{"formula": "ZnInGaO4", "sg": "R3m", "case": "substitutional barium on the zinc site (BaZn)", "xc": "r²SCAN", "Bader charge on Ba for defect charge state q = 0 [e]": 1.51}
{"formula": "CuAu-ordered Ga0.5Al0.5As", "case": "substitutional barium on the gallium site (BaGa), ordered alloy", "xc": "r²SCAN", "Bader charge on Ba for defect charge state q = 0 [e]": 1.30, "Bader charge on Ba for defect charge state q = -1 [e]": 1.29}
{"formula": "PbZrO3", "sg": "Pbam", "case": "substitutional barium on the lead site (BaPb), at the 4h position with 8 O nearest neighbours, average bond length 2.73 Å", "xc": "r²SCAN", "Bader charge on Ba for defect charge state q = 0 [e]": 1.56}
{"formula": "3C-SiC", "case": "substitutional barium on the silicon site (BaSi)", "xc": "r²SCAN", "Bader charge on Ba for defect charge state q = +2 [e]": 1.31, "Bader charge on Ba for defect charge state q = +1 [e]": 1.25, "Bader charge on Ba for defect charge state q = 0 [e]": 1.21, "Bader charge on Ba for defect charge state q = -1 [e]": 1.17}
{"formula": "anatase TiO2", "case": "substitutional barium on the titanium site (BaTi)", "xc": "r²SCAN", "Bader charge on Ba for defect charge state q = 0 [e]": 1.58, "Bader charge on Ba for defect charge state q = -2 [e]": 1.54}